Q: What does HISS + transition-state theory with a kT/h prefactor give for V_O near the a-SiO₂/a-InGaZnO₄ interface (2.2 Å into the amorphous InGaZnO4 from interface 1, total charge 0, reaction: the O vacancy + H2 → 2 H on its cations) (remark: one path at one site in one model; may include a change elsewhere in the stack; not checked against measurements)?
A: The log₁₀ of the forward reaction rate (s⁻¹) including zero-point energy at 125 °C is 3.8, the log₁₀ of the forward reaction rate (s⁻¹) including zero-point energy at 400 °C is 7.8, the log10 of the ZPE-corrected reverse rate constant in s⁻¹ at 125 °C is 2.5 and the log10 of the ZPE-corrected reverse rate constant in s⁻¹ at 400 °C is 7.0.

Q: What does HSE06 + transition-state theory with a kT/h prefactor give for an N dangling bond (backed by two Si) near the interface of Si3N4 on Si(001) (0.1 Å into the Si from interface 2, total charge 0, reaction: N-H → bare N + H in a nearby bond) (remark: one path at one site in one model; not checked against measurements)?
A: The log₁₀ of the forward reaction rate (s⁻¹) including zero-point energy at 125 °C is -19.2, the log₁₀ of the forward reaction rate (s⁻¹) including zero-point energy at 400 °C is -5.9, the log10 of the ZPE-corrected reverse rate constant in s⁻¹ at 125 °C is 1.6 and the log10 of the ZPE-corrected reverse rate constant in s⁻¹ at 400 °C is 6.5.

Task: estimate the r²SCAN + transition-state theory with a kT/h prefactor result for a Ge3≡Ge• dangling bond near the SiO₂/Ge(001) interface (0.7 Å into the Ge from interface 1, total charge 0, reaction: Ge• + HF → Ge-F + H) (remark: one path at one site in one model; the released atom ends up bonded, not free; an end point may not be fully relaxed; not checked against measurements).
Answer: log₁₀ of the forward reaction rate (s⁻¹) including zero-point energy at 125 °C -6.9, log₁₀ of the forward reaction rate (s⁻¹) including zero-point energy at 400 °C 1.4, log10 of the ZPE-corrected reverse rate constant in s⁻¹ at 125 °C -0.9 and log10 of the ZPE-corrected reverse rate constant in s⁻¹ at 400 °C 5.0

Q: What does HISS + transition-state theory with a kT/h prefactor give for a Ga dangling bond (backed by three N) near the interface of Al2O3 on Al0.25Ga0.75N(0001) (0.9 Å into the Al0.25Ga0.75N from interface 1, the Ga face, (0001), of Al0.25Ga0.75N against Al2O3, total charge 0, reaction: Ga-H + H′2 → Ga-H′ + HH′) (remark: one path at one site in one model; not checked against measurements)?
A: The log₁₀ of the forward reaction rate (s⁻¹) including zero-point energy at 125 °C is -2.4, the log₁₀ of the forward reaction rate (s⁻¹) including zero-point energy at 400 °C is 4.1, the log10 of the ZPE-corrected reverse rate constant in s⁻¹ at 125 °C is -7.0 and the log10 of the ZPE-corrected reverse rate constant in s⁻¹ at 400 °C is 1.4.